Computed values

Calculations on (111) cleavage through a layer of substitutional S on Cu sites in cubic Cu (Fm-3m) (9.04 S atoms/nm² (1 per 2 primitive surface cells), charge-neutral supercell, cleaved between atomic layers 2.06 Å apart) with r2SCAN meta-GGA (remark: not checked against measurements) yield an ideal work of separation to form two relaxed surfaces of 1.22 J/m².
With PBEsol on rescaled r2SCAN geometries, we obtain for (211) cleavage of cubic Rh (Fm-3m) (cleaved between atomic layers spaced 0.78 Å apart) (remark: not checked against measurements; may be of another magnetic state) a relaxed cleavage energy (sum over both faces, 1×1 cell) of 5.66 J/m², an unrelaxed cleavage energy (total for both faces) of 5.83 J/m² and a maximum traction under rigid separation (estimated at the r2SCAN peak-traction opening) of 36.4 GPa.
Calculations on (311) cleavage of cubic CeO2 (Fm-3m) (fluorite structure, cleaved between atomic layers 0.82 Å apart, both surfaces O-terminated) with r2SCAN meta-GGA (remark: not checked against measurements; the clean faces are a reconstruction, which may need heat to form) yield a relaxed cleavage energy (sum over both faces, 1×1 cell) of 2.74 J/m².
Calculations on (0001) cleavage through a layer of substitutional Y on Ru sites in hexagonal Ru (P6_3/mmc) (3.95 Y atoms/nm² (1 per 4 primitive surface cells), charge-neutral supercell, cleaved between atomic layers 2.13 Å apart) with RPBE on rescaled r2SCAN geometries (remark: not checked against measurements) yield an ideal work of separation to form two relaxed surfaces of 3.30 J/m².